| Compound | System | Functional | E(0/1-) - E<sub>VBM</sub> [eV] | E<sub>CBM</sub> - E(0/1-) [eV] | E(1-/2-) - E<sub>VBM</sub> [eV] | E<sub>CBM</sub> - E(1-/2-) [eV] |
|---|---|---|---|---|---|---|
| rhombohedral molybdenum disulfide | zinc-on-molybdenum substitution | r²SCAN+rVV10 with HSE06 band edges | 0.33 | 1.09 | 0.98 | 0.45 |